Q: What does DFT (LDA) give for InGaSSe (space group Pmn2_1) (+2% biaxial strain in the (001) plane) (remark: doubtful: it relaxed to a cell whose proportions differ from the given one's by over 8%)?
A: The average electron effective mass is 0.22 m0.

When unstrained InGaZnO4 (amorphous) is measured, the electron mass is 0.34 m_e.
Q: What does BLYP give for InGaZnO4 (space group R3m) (+3% biaxial strain in the (11-20) plane, other dimensions held)?
A: The average electron effective mass is 0.13 m0.

Task: estimate the DFT-r2SCAN result for alpha-NiMoO4 (space group C2/m) (+1.6% biaxial strain in the (100) plane) (remark: doubtful).
Answer: average electron effective mass 1.94 m0

Q: What does DFT (LDA) give for CO2 (space group C2/c)?
A: The average electron effective mass is 0.71 m0.

Q: What does AM05 give for MgMnSe2 (space group P-4m2) (+1% biaxial strain in the (001) plane)?
A: The average electron effective mass is 1.91 m0.

Q: What does r²SCAN+rVV10 give for MoTlOCl4 (space group C2) (remark: doubtful)?
A: The average electron effective mass is 4.18 m0.

Task: estimate the DFT-r2SCAN result for Sr3Y2MoO9 (space group P-3m1).
Answer: average electron effective mass 0.90 m0

Task: estimate the GAM result for BeTe (space group F-43m) (+2.4% uniaxial strain along [110], other dimensions held).
Answer: average electron effective mass 0.42 m0

Q: What does DFT-r2SCAN give for MgCdZn2O4 (space group R3m)?
A: The average electron effective mass is 0.20 m0.

Task: estimate the TPSS result for Cd2Mn2SSe3 (space group P1) (+2.4% uniaxial strain along [001], other dimensions held).
Answer: average electron effective mass 0.19 m0

Q: What does HLE16 give for ZnGaSbS (space group R3m)?
A: The average electron effective mass is 0.14 m0.

Q: What does TPSS give for Ag4SiGeS6 (space group Cm)?
A: The average electron effective mass is 0.21 m0.